GaN, nearest-neighbor B_Ga–Liᵢ pair, charge +1, Cs symmetry, atom: the defect's Li, with 5 N, 1 B and 5 Ga as neighbours by DFT (r2SCAN) -> Einstein frequency along the stiffest axis (all other atoms fixed) 639 cm⁻¹, single-atom vibrational frequency along the axis of intermediate stiffness with all other atoms frozen 553 cm⁻¹, Einstein wavenumber along the softest principal axis (all other atoms fixed) 434 cm⁻¹
reaction of WO(OH)₃Cl with H₂O to form WO(OH)₄ and HCl in the gas phase by transition-state theory with Eckart tunneling on CCSD(T)//ωB97X-D3(BJ) (remark: the same calculation in ωB97M-V missed its lab check on rates; its basis overbinds saddles with such heavy atoms, so the barrier is probably too low) -> log10 k at 100 °C (high-pressure limit, k in cm³ molecule⁻¹ s⁻¹) -15.4, log10 k at 200 °C (high-pressure limit, k in cm³ molecule⁻¹ s⁻¹) -15.1, log10 k at 300 °C (high-pressure limit, k in cm³ molecule⁻¹ s⁻¹) -14.8, log10 k at 400 °C (high-pressure limit, k in cm³ molecule⁻¹ s⁻¹) -14.6
AlN, nearest-neighbor Si_Al–V_N pair, charge -1, spin 1/2, about Cs symmetry, nucleus: N with 4 Al at 1.86 to 1.93 Å, 3.52 Å from the atom with the most spin, mean of 2 alike by hybrid DFT (HSE06) -> smallest-magnitude principal value of the ¹⁴N hyperfine tensor 23.9 MHz, ¹⁴N HFC principal value A_ii (second largest in magnitude) 24.0 MHz, largest-magnitude principal component of the nitrogen-14 hyperfine interaction 31.0 MHz, core spin-polarisation contribution to the ¹⁴N Fermi contact term -1.84 MHz
amorphous Ga2O3, O atom (bonded to 3 Ga; 2.63 Å from the defect) at an O vacancy (charge +2; the missing O was bonded to 3 Ga; nearest metals Ga at 2.1 Å, Ga at 2.1 Å, Ga at 2.2 Å, Ga at 3.1 Å and Ga at 3.1 Å) by LAK on r²SCAN geometries (remark: such values missed their lab check; a learned potential made the glass) -> ¹⁷O quadrupole coupling constant (C_Q) 6.44 MHz
GeSe₂ (amorphous), one NH3 molecule by PBE0-D3(BJ) on r²SCAN+rVV10 geometries (remark: not checked against measurements; a learned potential made the glass; in some cells a lower path may be missing, or counted from a lower form of the glass, or the top is approximate, as no saddle converged, or one of the path's saddles is unconfirmed, so the barrier may be too low) -> median E_a for diffusion (highest transition state on the easiest route through the glass vs. the most stable site, n = 5 cells) 0.91 eV
indium zinc oxide (amorphous, 2 In per 1 Zn), In atom (neighbours O at 2.12, 2.16, 2.16 and 2.20 Å; H at 1.82 Å; nearest metal In at 3.24 Å; 1.82 Å from the defect) at an O vacancy holding two H (charge 0; as two H on metals; the missing O was bonded to 4 In; nearest metals In at 1.7 Å, In at 2.4 Å, In at 2.4 Å, In at 2.8 Å and Zn at 3.7 Å) by LAK on r²SCAN geometries (remark: such values missed their lab check, which had only other elements; a learned potential made the glass; includes a lasting rearrangement of the glass) -> ¹¹⁵In NQCC (C_Q) 196 MHz, electric field gradient asymmetry parameter 0.69
amorphous In-Ga oxide (In:Ga = 1:1), O atom (bonded to 3 In; 3.34 Å from the defect) at an O vacancy holding one H (charge -1; as H on metal; the missing O was bonded to 2 In and 1 Ga; nearest metals Ga at 1.9 Å, In at 2.3 Å, In at 2.5 Å, In at 3.6 Å and Ga at 3.7 Å) by DFT (r2SCAN) (remark: such values missed their lab check; a learned potential made the glass; it may ionize in a larger cell; metals trap two of the electrons, and in HSE06 such forms are almost never as stable as charge +1) -> ¹⁷O quadrupole coupling constant (C_Q) 5.78 MHz, electric field gradient asymmetry parameter 0.47
HfO2 (Pca21), N on O's site next to interstitial H, charge -1, spin 1/2, on the O site with 3 Hf at a mean 2.10 Å, about C1 symmetry, nucleus: Hf with 7 O at 2.06 to 2.22 Å, 3.54 Å from the atom with the most spin by PBEsol on HSE06 geometries (remark: this charge is never the stable one; the electron may be partly the host's own) -> atomic spin population (Voronoi partitioning) 0.029 electrons
free-standing (101) slab of polar orthorhombic (Pca21) Hf₀.₅Zr₀.₅O₂ with 8 cation layers, polar axis along c, alternating Hf and Zr planes, 1 HF adsorbed per 37 Å² surface cell on each side by r²SCAN+rVV10 (remark: not checked against measurements; the bare film is only metastable; it may have no barrier to the lower form; sensitive to the arrangement of H; only metastable) -> ionisation energy change ΔIE from the bare film (bulk band-edge reference, two-face average) 1.14 eV
pre-reaction complex for the gas-phase abstraction reaction Ta(CH₃)₃Cl₂ + NH₂ → Ta(CH₂)(CH₃)₂Cl₂ + NH₃, in the doublet electronic state by ωB97X-D3(BJ) -> S − ΣS(free reactants) at 298 K, 1 bar -122.4 J/(mol K), internuclear distance R(Ta–N) of the additional bond between the two reactant fragments 1.98 Å, Mayer bond order of the additional Ta–N bond between the two reactants 1.27, Hirshfeld fragment charge (first reactant) 0.09 e, net spin population (α − β) on the first reactant moiety 1.00
bilayer of GaSe-type GaInSe2 (Se-In-Ga-Se from the bottom) on GaSe-type GaInSe2 (Se-Ga-In-Se from the bottom) in AbbA BaaB stacking, sites labeled bottom to top, uppercase for anions and lowercase for cations by rev-vdW-DF2 (remark: not checked against measurements; sensitive to the choice of valence shells) -> interlayer distance between facing atomic planes 3.117 Å
aqueous oxidation of the Si-Si bond of SiH2(NH2)-SiH3 (a cluster model of silicon-rich nitride) by HO2⁻, reactants plus 3 explicit H2O, etchant conc. 1 M, multistep oxidative route by PBE0-D3(BJ)/SMD//B3LYP-D4 (remark: this method missed its lab check) -> relative free energy of the product complex (PC) at 25 °C, with the sum of the isolated reactants set to zero -510.0 kJ mol⁻¹
indium gallium oxide (amorphous, 1 In per 2 Ga), hydroxyl's O at interstitial H (charge +1) by DFT (r2SCAN) (remark: such values missed their lab check; a learned potential made the glass; some sites aren't minima in HSE06; some sites include a lasting rearrangement of the glass) -> average magnitude of C_Q = e²qQ/h for ¹⁷O across 32 sites 5.70 MHz, minimum absolute nuclear quadrupole coupling constant C_Q of oxygen-17 among 32 sites 2.96 MHz, highest absolute value of C_Q(¹⁷O) across 32 sites 8.26 MHz, spread (1 s.d.) in the absolute value of the nuclear quadrupole coupling constant C_Q of ¹⁷O among 32 sites 1.28 MHz, size of the quadrupole coupling C_Q of ¹⁷O, mean over the 7 sites where it's bonded to 2 Ga 6.46 MHz, average absolute ¹⁷O quadrupole coupling constant C_Q for the 7 sites where O is bonded to 2 In and 1 Ga 4.32 MHz
indium zinc oxide (amorphous, 1 In per 2 Zn), H atom (neighbours Zn at 1.64 Å (which has 4 O), In at 1.83 Å (4 O); nearest O at 2.55 and 2.57 Å) at interstitial H (charge -1; as H on metal; nearest metals Zn at 1.6 Å, In at 1.8 Å, Zn at 2.3 Å, Zn at 3.3 Å and In at 3.4 Å) by DFT (r2SCAN) (remark: such values missed their lab check, which had only other elements; a learned potential made the glass; usually not the lowest form at this charge) -> ²H NMR quadrupolar coupling parameter C_Q 0.059 MHz, electric field gradient asymmetry parameter 0.48
cubic diamond (C), nearest-neighbor V_C–V_C pair, net magnetization 1 μB (q = +1), 2 μB (q = 0) by DFT (r2SCAN) (remark: the spin is unsure; a real capture probably passes through an excited state; from an extrapolated curve; such barriers missed their lab check, and real ones can be far lower) -> classical barrier to hole trapping by the defect in charge state 0, from configuration-coordinate curves 1.08 eV
Cl-covered Au(111) at a coverage of 20.6 Cl atoms/nm², starting from the clean surface, 0.87 nm² slab cell by rev-vdW-DF2//r²SCAN+rVV10 (remark: a lower structure may exist; a rebuilt layer, which a real surface needn't reach; r2SCAN+rVV10 missed its lab check on level shifts) -> electron work function 6.82 eV, change in work function from the unmodified surface 1.38 eV
gallium zinc oxide (amorphous, 2 Ga per 1 Zn), H atom (neighbours Zn at 1.63 Å (which has 3 O), Ga at 1.79 Å (4 O); nearest O at 2.39 and 2.60 Å) at an O vacancy holding one H (charge +1; as H on metal; the missing O was bonded to 2 Ga and 2 Zn; nearest metals Zn at 1.9 Å, Ga at 1.9 Å, Zn at 2.4 Å, Ga at 2.4 Å and Zn at 3.4 Å) by LAK on r²SCAN geometries (remark: such values missed their lab check, which had only other elements; a learned potential made the glass) -> ²H NMR quadrupolar coupling parameter C_Q 0.073 MHz, electric field gradient asymmetry parameter 0.31
gas-phase ligand exchange between TiH₂Br₂ and BH₃ to form TiH₃Br and BH₂Br by PBE0-D3(BJ)//ωB97X-D3(BJ) (remark: not checked against measurements) -> Δ_rH(298 K) 117.0 kJ mol⁻¹
GaP, Nb_Ga, charge +1, spin 1/2, about D2d symmetry, nucleus: P with 3 Ga at 2.39 to 2.41 Å and 1 Nb at 2.42 Å, 2.42 Å from the atom with the most spin, mean of 4 alike by DD-PBE0 on HSE06 geometries (remark: the isotropic part lacks core polarization) -> isotropic hfcc a(³¹P) -44.3 MHz, anisotropic part of the ³¹P hyperfine tensor, (A∥ − a_iso)/2 -3.04 MHz
amorphous InGaZnO4 with 6.9 OH per nm², N atom (bonded to 2 C and Hf; N-C 1.45 Å, N-Hf 2.08 Å) of intact adsorbed Hf(NEtMe)4, coverage 0.43 per nm² by HSE06 ΔSCF on r²SCAN+rVV10 geometries (remark: not checked against measurements; one small patch, and a learned potential made the glass; the surface is metastable, as it has a lower form; at best metastable, as a reacted form is lower) -> change in N 1s binding energy from its value for N bonded to 2 C and one Hf in tetrakis(ethylmethylamido)hafnium(IV) vapour -0.54 eV
antipolar orthorhombic Pbca HfO₂ with a tin cation fraction of 6.25%, on a (111) polar-phase template at +2% epitaxial strain, in its own energetically favored orientation, one Hf₃₀Sn₂O₆₄ quasirandom configuration by r²SCAN+rVV10 -> effective coordination number of Sn 6.8, d_mean(Sn), bond length 2.145 Å, effective coordination number of Hf 6.8, d_mean(Hf), bond length 2.150 Å, effective coordination number of O 3.5, d_mean(O), bond length 2.148 Å
Si0.5Ge0.5(100), with OH on each dimer's Si and H on its Ge, on alternate sides of the row, gain peak (mostly the antisymmetric deformation of CH3 bonded to N; the lower in wavenumber of 2 such) in the infrared difference spectrum (after less before, reacting groups only, field normal to the surface, 20 cm-1 line width) of the step O-H* + Hf(NMe2)4 → O-Hf(NMe2)3* + HNMe2, 1.2 nm² cell by r²SCAN+rVV10 (remark: not checked against measurements; one random arrangement of the alloy; the product may have lower forms) -> IR band strength gained per cell, quoted for a single line with the same peak height 6.8 km/mol
HBr adsorbed on fluorinated anatase TiO2(001), with 4.7 terminal F per nm², coverage 0.78 per nm², intact by RPBE-D3//r²SCAN+rVV10 (remark: not checked against measurements; the real surface's reconstruction is left out) -> adsorption energy E_ads (negative = exothermic) -0.13 eV
hydroxylated hexagonal La₂O₃(0001) surface at a coverage of 10.0 OH nm⁻², surface O atom (bonded to H and La, and to Al of the adsorbate; 1.1 Å above the adsorbate-free surface's top heavy atom) beside the adsorbed product of the step O-H* + O-AlMe(OiPr)* → (O)2Al(OiPr)* + CH4 (earlier: AlMe2(OiPr) monomer binds at O-H and loses Me as CH4), surface coverage 0.83 nm⁻² by r²SCAN ΔSCF on r²SCAN+rVV10 geometries (remark: its lab check passed, but had no case like this; one of several forms of this termination; the surface is metastable, as it has a lower form; the substrate's O line converged slowly; the product may have lower forms) -> initial-state component of the O 1s binding energy shift with respect to the substrate line 1.52 eV
alpha-quartz O₂Si, nearest-neighbor S_O–Hᵢ pair, total magnetic moment 1 μB for q = 0 and 0 μB for q = -1, metastable configuration at q = 0 by hybrid DFT (HSE06) (remark: one charge is never the lowest (negative U); such energies were too low in their lab check) -> E_em for electron capture at q = 0 (vertical, if radiative) 2.44 eV, E_opt (vertical), electron photoionization to the conduction band from charge -1 5.17 eV, vertical transition energy for radiative hole capture, initial charge state -1 2.65 eV, E_opt (vertical), hole photoionization to the valence band from charge 0 5.38 eV
the gas-phase ligand exchange Ni(CH2CHCH2)2 + Ga(CH3)3 → Ni(CH2CHCH2)(CH3) + Ga(CH2CHCH2)(CH3)2 by ωB97X-D3(BJ) -> S(products) − S(reactants) at 298 K and 1 bar 44.1 J/(mol K), reaction zero-point energy change ΔE_ZPE -3.3 kJ mol⁻¹
initially bare SrO-terminated tetragonal SrTiO₃(001) surface with 2 Br in place of each of 5.0 O per nm², 1.21 nm² slab cell by r²SCAN+rVV10 (remark: a rebuilt layer, which a real surface needn't reach; from a provisional projection) -> mean Br-Ti ICOHP (added Br bonded to 3 Sr and 1 Ti, with at least one of those over 0.6 Å above it) -1.38 eV, mean Br-Ti bond order ICOBI (added Br bonded to 3 Sr and 1 Ti, with at least one of those over 0.6 Å above it) 0.22, mean Br-Sr ICOHP (added Br bonded to 3 Sr and 1 Ti, with at least one of those over 0.6 Å above it) -0.85 eV, mean Br-Sr bond order ICOBI (added Br bonded to 3 Sr and 1 Ti, with at least one of those over 0.6 Å above it) 0.12
substitutional P at a Si site of the coincidence interface joining Si-terminated CoSi₂(111) to N-terminated wurtzite AlN(0001̄), 1 solute per 1.10 nm², 9:13 surface unit cell match, twist angle 13.9°, AlN strain 0.7% and 0.7% by DFT (r2SCAN) (remark: this method missed its lab check; an idealized interface, with no sites tried inside the AlN; the conductor would break within itself first) -> Δ(2γ_int) per solute atom in the Rice-Wang model, solute on the CoSi₂ fracture surface (negative = embrittling) -0.73 eV, areal change in work of separation caused by the solute (negative if embrittling), solute on the CoSi₂ fracture surface -0.11 J/m2
six-coordinate site of α-AlF₃(011̄2), reaction Al(THF)* + 3 F* → Al vacancy + AlF3(THF)(g) at a top Al atom (originally bonded to 6 F), 1.92 nm² slab cell by rev-vdW-DF2//r²SCAN+rVV10 (remark: not checked against measurements; a state may be metastable) -> etch product desorption energy 4.81 eV
short-circuited Zr(0001)/HfO₂(001)/Zr(0001) capacitor with a polar Pca2_1 film, 8 cation monolayers, misfit taken up by straining the hcp Zr, atomically abrupt interfaces, no domain walls, polarization referred to the cubic fluorite structure by HSE06 band edges on the r²SCAN+rVV10 line-up (remark: this method missed its lab check; the electrode is strained by up to 7.1%; an electrode reconstructed) -> electron injection barrier at the electrode from which the polarization points away 1.50 eV, n-type SBH (polarization into the interface) 1.73 eV, p-type SBH (polarization away from the interface) 4.64 eV, p-type Schottky barrier with polarisation pointing towards the interface 4.41 eV
gas-phase ligand exchange TiCpCl3 + AlCl3 → TiCl4 + AlCpCl2 by transition-state theory with Eckart tunneling on r²SCAN-D4//ωB97X-D3(BJ) (remark: not checked against measurements) -> log10 k at 100 °C (high-pressure limit, k in cm³ molecule⁻¹ s⁻¹) -26.4, log10 k at 200 °C (high-pressure limit, k in cm³ molecule⁻¹ s⁻¹) -24.2, log10 k at 300 °C (high-pressure limit, k in cm³ molecule⁻¹ s⁻¹) -22.8, log10 k at 400 °C (high-pressure limit, k in cm³ molecule⁻¹ s⁻¹) -21.8
the gas-phase dissociative ionization e⁻ + AsMe2(SMe) → AsMe2 + SMe⁺ (rearranged) + 2 e⁻ by PBE0-D3(BJ)//ωB97X-D3(BJ) (remark: not checked against measurements) -> thermochemical onset at 0 K 10.59 eV